Crystal & System & Method & Result \\
\hline
clean InAs(001)-β2(2×4) & reaction GaCl3(g) → GaCl2* + Cl* (dissociative adsorption) at the two atoms of one dimer (bare As and bare As), the dimer is a top one, 2.96 nm² cell & r2SCAN+rVV10 & d_Ga-As (new bond, final state) 2.37 angstrom; d_Cl-As (new bond, final state) 2.31 angstrom \\
clean (110)-oriented GaAs surface & reaction GaCl3(g) → GaCl2* + Cl* (dissociative adsorption; GaCl2 goes to the As atom and Cl to the Ga atom) at two bonded surface atoms (bare Ga and bare As), 1.35 nm² surface cell & r2SCAN+rVV10 & d_Ga-As (new bond, final state) 2.34 angstrom; d_Cl-Ga (new bond, final state) 2.18 angstrom \\